[B2GP-PLYP-D3(BJ)//ωB97X-D3(BJ)] electron-induced ion-pair dissociation of gaseous SnH2Br into Br⁻ and a weakly bound SnH2⁺ complex (remark: not checked against measurements): thermodynamic threshold energy at 0 K = 6.70 eV
[CCSD(T)//ωB97X-D3(BJ)] gas-phase ion-pair formation e⁻ + AlHEt → AlEt⁺ + H⁻ + e⁻ (remark: not checked against measurements): thermodynamic threshold energy at 0 K = 8.82 eV
[r²SCAN-D4//ωB97X-D3(BJ)] electron-impact dissociative attachment of IrOBr4 gas forming IrBr4 and O⁻ (remark: not checked against measurements; a ground state's spin is unsure): thermodynamic threshold energy at 0 K = 2.00 eV
[r²SCAN-D4//ωB97X-D3(BJ)] the gas-phase ion-pair formation e⁻ + RuMeCl3 → RuMeCl2⁺ + Cl⁻ + e⁻ (remark: not checked against measurements; a ground state's spin is unsure): thermodynamic threshold energy at 0 K = 8.05 eV
[PBE0-D3(BJ)//ωB97X-D3(BJ)] gas-phase dissociative ionization e⁻ + GeMe(OH)2 → Ge(OH)2⁺ + CH3 + 2 e⁻ (remark: not checked against measurements): thermodynamic threshold energy at 0 K = 10.64 eV
[r²SCAN-D4//ωB97X-D3(BJ)] electron-impact dissociative attachment of AlFI2 gas forming AlI2 and F⁻ (remark: not checked against measurements): thermodynamic threshold energy at 0 K = 3.02 eV
[ωB97M-V//ωB97X-D3(BJ)] gas-phase dissociative ionization e⁻ + Ir(OMe) → Ir⁺ + OCH3 + 2 e⁻ (remark: not checked against measurements; a ground state's spin is unsure): thermodynamic threshold energy at 0 K = 11.65 eV
[ωB97M-V//ωB97X-D3(BJ)] the gas-phase dissociative electron attachment e⁻ + RuCpCl(CO) → RuCp(CO)⁻ + Cl (remark: not checked against measurements): thermodynamic threshold energy at 0 K = 2.95 eV
[ωB97M-V//ωB97X-D3(BJ)] the gas-phase ion-pair formation e⁻ + SeHBr → SeH⁺ + Br⁻ + e⁻ (remark: not checked against measurements): thermodynamic threshold energy at 0 K = 8.54 eV
[B2GP-PLYP-D3(BJ)//ωB97X-D3(BJ)] dissociative electron attachment to gas-phase CF3O yielding COF2⁻ + F, parent molecule: trifluoromethoxy radical (remark: not checked against measurements): thermodynamic threshold energy at 0 K = 0.90 eV
[B2GP-PLYP-D3(BJ)//ωB97X-D3(BJ)] the gas-phase dissociative electron attachment e⁻ + SiF2I2 → SiFI2⁻ + F (remark: not checked against measurements): thermodynamic threshold energy at 0 K = 3.34 eV
[ωB97M-V//ωB97X-D3(BJ)] electron-impact dissociative attachment of SiHFBr2 gas forming SiHFBr and Br⁻ (remark: not checked against measurements): thermodynamic threshold energy at 0 K = 0.81 eV